First-principles data

crystal	symmetry	theory	result
Sc4AuAlC2	P-6m2	r2SCAN	Bader partial charge averaged over Sc sites 1.65 e; Bader partial charge averaged over Au sites -1.08 e; Bader partial charge averaged over Al sites -1.13 e; Bader partial charge averaged over C sites -2.20 e
CrFO	Pmmn	r²SCAN+U+rVV10	Bader partial charge averaged over Cr sites 1.93 e; Bader partial charge averaged over O sites -1.21 e; Bader partial charge averaged over F sites -0.72 e